Computed values

We ran r²SCAN on Mn at the Σ9 (221)[1-10] symmetric tilt grain boundary in fcc Rh (substituting for Rh 3.6 Å from the boundary plane, one solute atom per 0.87 nm²) (remark: this method missed its lab check) and found that its segregation energy relative to a substitutional site in bulk Rh (negative = favorable segregation) is -0.12 eV.
We ran HSE06 on Sn on Si's site next to interstitial F in α-quartz SiO2 (P3221) (charge 0, spin 1/2, about C1 symmetry, nucleus: Sn with 4 O at 1.90 to 2.07 Å and 1 F at 2.02 Å, part of the defect, 2.07 Å from the atom with the most spin) (remark: HSE06, which gave the structure, may spread the hole too far; the isotropic part lacks core polarization) and found that its ¹¹⁹Sn isotropic hyperfine parameter is 192 MHz and its ¹¹⁹Sn dipolar hyperfine coupling T (A∥ = a_iso + 2T) is 10.5 MHz.
We ran rev-vdW-DF2 on r²SCAN+rVV10 geometries on one He atom in amorphous SiC:H dielectric whose H atomic fraction is 42% (represented by Si₄₀C₄₄H₆₀) (in one cell's bottleneck window, ringed by 12 silicon and 12 carbon atoms, centered 1.6 Å from the nearest atom of the unperturbed matrix, closest approach 1.82 Å between helium and hydrogen) (remark: not checked against measurements; the glass is a bond-switching model) and found that its permeation barrier (highest point on the lowest-barrier path through the glass, relative to the free gas) is 0.67 eV and its diffusion activation energy E_D (maximum along the most favourable pathway through the glass, measured from the most stable site) is 0.64 eV.
We ran rev-vdW-DF2 on Mo(N(CH3)2)3 adsorbed on Mo/N-terminated β-Mo2N(001) and found that its net atoms-in-molecules (AIM) charge of the adsorbate is -0.33 e, its work function change upon adsorption at one adsorbate per 1.62 nm² is -0.73 eV and its highest harmonic vibrational frequency of the adsorbate is 3000 cm^-1.
We ran r²SCAN on an N atom (bonded to 5 Ti at 2.12 to 2.18 Å and 1 La at 2.98 Å; bonded to the added La; in the electrode's outer plane) at La on Hf's site (2.9 Å into the amorphous HfO2 from the electrode's outer plane) in a stack of TiN(001)–amorphous HfO₂–TiN(001) junction with O added at an areal density of 5.2 nm⁻² (remark: one small model of the interface; the stack has a lower, rebuilt form; includes a wider rearrangement of the stack; atoms move off their sites) and found that its ground-state atoms-in-molecules (AIM) charge on N is -1.72 e.
When P21/c ZrO₂ with 6.25% of the cations replaced by Er, charge-balanced by O vacancies at 1.56% site concentration (ε_xx = ε_yy = 0% referred to the polar phase's (001) plane, this phase's own lowest-energy orientation, one SQS realization, Zr₃₀Er₂O₆₃) is calculated with r²SCAN+rVV10, the mass density ρ is 6.020 g/cm3 and the effective frequency of the polar phonons is 348 cm^-1.
When the gas-phase dissociative ionization e⁻ + CaS → Ca⁺ + S + 2 e⁻ is calculated with B2GP-PLYP-D3(BJ)//ωB97X-D3(BJ) (remark: not checked against measurements), the reaction threshold energy from thermochemistry at 0 K is 9.21 eV.
We ran HSE06 on r²SCAN+rVV10 geometries on Al₀.₇₅Sc₀.₂₅N in the flat-layer P6_3/mmc-type hexagonal structure (planarity imposed), with Ca on 2.08% and Zr on 2.08% of cation sites (fully relaxed, single Al₃₄Sc₁₂ZrCaN₄₈ SQS) (remark: this method missed its lab check) and found that its calculated energy gap (counting any defect levels) is 3.0 eV.
When the reaction Hf* + 4 F* + 3 HI(g) → Hf vacancy + HfFI3(g) + 3 HF(g) at a top Hf atom (originally bonded to 6 F) on amorphous HfF4 (1.39 nm² cell) is calculated with r²SCAN+rVV10 (remark: this method missed its lab check on which materials etch; one site of one small amorphous model), the overall ΔE per removed atom is 3.97 eV.
We ran PBEsol ΔSCF on r²SCAN+rVV10 geometries on a Cl atom (bonded to Mo, and to Ti of the surface; accepting an H bond from O; one of 2 alike) of intact adsorbed MoCl5 on TiN(111), with a full layer of O in the places of the next N, and H on one O in three (coverage 1.08 per nm²) (remark: not checked against measurements; an idealized termination; may be in another magnetic state; a bond of the surface opens) and found that its chemical shift of the chlorine 2p3/2 binding energy relative to chlorine bonded to hydrogen in HCl vapour, corrected by adding the work function of the adsorbate-free surface is -5.85 eV.
We ran transition-state theory on r²SCAN+rVV10 on RuO4 adsorbed on a full inhibitor layer of benzenethiol (bound by PhSH → C6H5S* + ½ H2; 5.4 per nm²), less one molecule per cell, on Cu (111), bare (surface cell area 1.48 nm²) (remark: not checked against measurements; it binds more strongly between the inhibitors; the adsorbed precursor is ionized, so this holds only at about one per cell; with estimated vibrations) and found that its Arrhenius desorption activation energy of the intact molecule at 250 °C is 0.79 eV, its base-10 logarithm of the Arrhenius A factor for non-dissociative desorption in s⁻¹ at 250 °C is 15.4, its log10 of the first-order rate constant for molecular desorption in s⁻¹ at 150 °C is 6.0, its log10 of the first-order rate constant for molecular desorption in s⁻¹ at 250 °C is 7.8 and its log10 of the first-order rate constant for molecular desorption in s⁻¹ at 350 °C is 9.0.
When the etch reaction LaCl3(s) + NH3(g) → LaCl3(NH3)(g) of LaCl₃ bulk phase (P63/m) is calculated with RPBE//r²SCAN+rVV10 (remark: only r2SCAN+rVV10 has a lab check's verdict), the overall ΔE per removed atom is 0.53 eV.
When a vacuum-separated HfO₂ (001) slab containing 6 cation planes and constructed from the non-centrosymmetric orthorhombic structure (space group Pca2_1) (polar axis c, 1×2 cell, with 2 × (OH⁻ added on the positive face and H⁺ added on the negative face), doped with 1 Al for Hf and 1 interstitial H per 52 Å² cell, dopants in the outermost cation layer at the polarization's negative face) is calculated with PBEsol on r²SCAN+rVV10 geometries (remark: the same calculation in r2SCAN+rVV10 missed its lab check), the segregation energy relative to the film center (negative = favorable) is -1.447 eV per Al.
We ran ωB97X-D3(BJ) on gaseous Si2⁻ (doublet, anion of: disilicon) and found that its charge on each silicon atom by Hirshfeld partitioning is -0.50 e and its Hirshfeld spin on each Si is 0.50.
When an O atom (bonded to 2 Ga and 1 Zn at 1.89 to 1.97 Å) in low-density a-InGaZnO₄ (ρ = 5.53 g/cm³) (pristine structure from quench run 7) is calculated with HSE06 on r²SCAN geometries (remark: such values missed their lab check; a learned potential made the glass), the ¹⁷O quadrupolar coupling constant C_Q is 5.25 MHz.
When the reaction Al(C2H5)(Cp)* → Al(C2H5)* + (Cp)* on Al-terminated θ-CuAl2(001) is calculated with RPBE//rev-vdW-DF2 (remark: this method puts whole depositions too far uphill; a bond is so stretched that an adsorbate may be little more than its pieces), the Δ_rE for separately adsorbed species is -0.36 eV.